r2SCAN predicts that ordered SrZr0.5Ti0.5O3 [#6] has a theoretical density of 3.893 g cm⁻³, an avg. NN distance r_NN of 2.006 Å, a cell length a of 5.905 Å, a b of 3.880 Å, a c lattice constant of 8.188 Å and a β angle of the conventional unit cell of 111.1 deg.
r2SCAN predicts that CoAgSn4 [#123] has a theoretical density of 7.924 g cm⁻³, an avg. NN distance r_NN of 2.734 Å, a cell length a of 4.473 Å, a c lattice constant of 6.721 Å and a mean distance between the silver site and the 8 closest atoms of 2.901 Å.
PBEsol gives TiRuRhGe [#216] a theoretical density of 9.760 g cm⁻³, an avg. NN distance r_NN of 2.617 Å, a cell length a of 6.044 Å and a mean distance between the titanium site and the 8 closest atoms of 2.617 Å.
r2SCAN gives Hf2PdGa [#225] a theoretical density of 12.12 g cm⁻³, an avg. NN distance r_NN of 2.873 Å, a cell length a of 6.635 Å and a mean distance between the palladium site and the 8 closest atoms of 2.873 Å.
r2SCAN gives Zn3Ga3Sb2AsS3 [Cm] a theoretical density of 4.863 g cm⁻³, an avg. NN distance r_NN of 2.413 Å, a cell length a of 7.024 Å, a b of 12.17 Å, a c lattice constant of 6.954 Å and a β angle of the conventional unit cell of 109.6 deg.
r2SCAN predicts that GaAl3Sb4 [P-43m] has a theoretical density of 4.501 g cm⁻³, an avg. NN distance r_NN of 2.670 Å, a cell length a of 6.173 Å and a mean distance between the antimony site and the 4 closest atoms of 2.673 Å.
r2SCAN predicts that Sn2CGe [#115] has a theoretical density of 6.146 g cm⁻³, an avg. NN distance r_NN of 2.387 Å, a cell length a of 3.952 Å, a c lattice constant of 11.14 Å and an average first-shell bond length around the Sn site of 2.378 Å.
PBEsol gives ordered Sr0.5Ca0.5Cl2 [#129] (2/2 superlattice) a theoretical density of 2.887 g cm⁻³, an avg. NN distance r_NN of 2.920 Å, a cell length a of 4.779 Å, a c lattice constant of 13.57 Å, an average distance between Sr and its 8 nearest neighbours of 2.963 Å and an average distance between Ca and its 8 nearest neighbours of 2.899 Å.